First-principles data

the gas-phase dissociative electron attachment e⁻ + La(OH)3 → La(OH)2⁻ + OH by ωB97M-V//ωB97X-D3(BJ) (remark: not checked against measurements) => reaction threshold energy from thermochemistry at 0 K 4.69 eV
gas-phase dissociative electron attachment e⁻ + ZnEtPh → ZnPh⁻ + C2H5 by B2GP-PLYP-D3(BJ)//ωB97X-D3(BJ) (remark: not checked against measurements) => reaction threshold energy from thermochemistry at 0 K 1.69 eV
the gas-phase ion-pair formation e⁻ + Bi(vinyl)2 → Bi(vinyl)⁺ + C2H3⁻ + e⁻ by B2GP-PLYP-D3(BJ)//ωB97X-D3(BJ) (remark: not checked against measurements) => reaction threshold energy from thermochemistry at 0 K 8.98 eV
gas-phase dissociative ionization e⁻ + SiH3(nBu) → SiH3 + nBu⁺ (rearranged) + 2 e⁻ by PBE0-D3(BJ)//ωB97X-D3(BJ) (remark: not checked against measurements) => reaction threshold energy from thermochemistry at 0 K 10.50 eV
gas-phase ion-pair formation e⁻ + AlH(iPr) → Al(iPr)⁺ + H⁻ + e⁻ by CCSD(T)//ωB97X-D3(BJ) (remark: not checked against measurements) => reaction threshold energy from thermochemistry at 0 K 8.57 eV
the gas-phase dissociative electron attachment e⁻ + Ga(NH2)3 → Ga(NH2)2 + NH2⁻ by ωB97M-V//ωB97X-D3(BJ) (remark: not checked against measurements) => reaction threshold energy from thermochemistry at 0 K 3.15 eV
gas-phase electron-impact dissociative ionization e + SOI2 → SI2⁺ + O + 2e by PBE0-D3(BJ)//ωB97X-D3(BJ) (remark: not checked against measurements) => reaction threshold energy from thermochemistry at 0 K 12.45 eV
gas-phase dissociative electron attachment e⁻ + SiMe3(CH2Ph) → SiMe3⁻ + CH2Ph by r2SCAN-D4//ωB97X-D3(BJ) (remark: not checked against measurements) => reaction threshold energy from thermochemistry at 0 K 2.41 eV
gas-phase dissociative electron attachment e⁻ + Nb(OEt)3 → Nb(OEt)2⁻ + OEt by PBE0-D3(BJ)//ωB97X-D3(BJ) (remark: not checked against measurements; a structure keeps a stray imaginary mode) => reaction threshold energy from thermochemistry at 0 K 3.49 eV
GaBr2 + H⁻ channel of DEA to gaseous GaHBr2 by PBE0-D3(BJ)//ωB97X-D3(BJ) (remark: not checked against measurements) => reaction threshold energy from thermochemistry at 0 K 2.44 eV
gas-phase dissociative ionization e⁻ + InMe2(dmp) → InMe2⁺ + dmp + 2 e⁻, dmp: 3-dimethylaminopropyl by ωB97M-V//ωB97X-D3(BJ) (remark: not checked against measurements) => reaction threshold energy from thermochemistry at 0 K 9.10 eV
gas-phase ion-pair formation e⁻ + Si(CH2tBu)(OMe)3 → Si(OMe)3⁻ + CH2tBu⁺ (rearranged) + e⁻ by r2SCAN-D4//ωB97X-D3(BJ) (remark: not checked against measurements) => reaction threshold energy from thermochemistry at 0 K 8.91 eV
gas-phase ion-pair formation e⁻ + Mo(PhEt)(CO)3 → Mo(PhEt)(CO)2⁻ + CO⁺ + e⁻, PhEt: ethylbenzene by r2SCAN-D4//ωB97X-D3(BJ) (remark: not checked against measurements) => reaction threshold energy from thermochemistry at 0 K 14.98 eV
gas-phase dissociative ionization e⁻ + ZnMe2(thf) → ZnMe(thf)⁺ + CH3 + 2 e⁻, thf: tetrahydrofuran by r2SCAN-D4//ωB97X-D3(BJ) (remark: not checked against measurements) => reaction threshold energy from thermochemistry at 0 K 7.93 eV
gas-phase ion-pair formation e⁻ + InCl2(StBu) → InCl(StBu)⁺ + Cl⁻ + e⁻ by r2SCAN-D4//ωB97X-D3(BJ) (remark: not checked against measurements) => reaction threshold energy from thermochemistry at 0 K 7.29 eV
gas-phase DEA pathway of FeCl(CO)3 with FeCl(CO)2⁻ as the ionic fragment and CO as the neutral fragment by r2SCAN-D4//ωB97X-D3(BJ) (remark: not checked against measurements; the double hybrid and the other functionals disagree; a ground state's spin is unsure) => reaction threshold energy from thermochemistry at 0 K -1.27 eV
GaH2⁺ + OH⁻ channel in the electron-impact ion-pair dissociation of gas-phase GaH2(OH) by CCSD(T)//ωB97X-D3(BJ) (remark: not checked against measurements) => reaction threshold energy from thermochemistry at 0 K 9.89 eV
gas-phase electron-impact dissociative ionization e + BFCl → BF⁺ + Cl + 2e by PBE0-D3(BJ)//ωB97X-D3(BJ) (remark: not checked against measurements) => reaction threshold energy from thermochemistry at 0 K 14.00 eV
gas-phase dissociative electron attachment e⁻ + Re(O)Me → ReMe⁻ + O by CCSD(T)//ωB97X-D3(BJ) (remark: not checked against measurements; some of this molecule's thresholds have a large triples correction; includes a large, rough spin-orbit shift) => reaction threshold energy from thermochemistry at 0 K 5.79 eV
gas-phase ion-pair formation e⁻ + FeCpCl(CO) → FeCl(CO)⁺ + Cp⁻ + e⁻ by r2SCAN-D4//ωB97X-D3(BJ) (remark: not checked against measurements; a ground state's spin is unsure) => reaction threshold energy from thermochemistry at 0 K 9.54 eV
gas-phase dissociative electron attachment e⁻ + InMeF2 → InF2 + CH3⁻ by r2SCAN-D4//ωB97X-D3(BJ) (remark: not checked against measurements) => reaction threshold energy from thermochemistry at 0 K 2.57 eV
gas-phase dissociative ionization e⁻ + Si(NMe2)3(OEt) → Si(NMe2)3⁺ + OEt + 2 e⁻ by ωB97M-V//ωB97X-D3(BJ) (remark: not checked against measurements; a structure keeps a stray imaginary mode) => reaction threshold energy from thermochemistry at 0 K 10.00 eV
electron-impact ion-pair formation from gas-phase C2H5F giving CH3CHF⁺ and H⁻, parent molecule: fluoroethane by B2GP-PLYP-D3(BJ)//ωB97X-D3(BJ) (remark: not checked against measurements) => reaction threshold energy from thermochemistry at 0 K 11.46 eV
electron-impact ion-pair formation from gas-phase AsClBr giving AsCl⁺ and Br⁻ by CCSD(T)//ωB97X-D3(BJ) (remark: not checked against measurements) => reaction threshold energy from thermochemistry at 0 K 8.20 eV